{"compound": "SnIn5Y2", "space_group": "Pbam", "system": "neutral oxygen interstitial, 32-atom cell", "method": "HSE06 hybrid DFT", "density of electronic states g(E) within roughly 0.4 eV on either side of the Fermi level [states/eV per atom]": 0.374}
{"compound": "Ga8P6AsSb", "space_group": "Amm2", "method": "r2SCAN meta-GGA", "lattice parameter along the a axis [Å]": 7.867, "b-axis length [Å]": 7.872, "lattice parameter c [Å]": 11.13}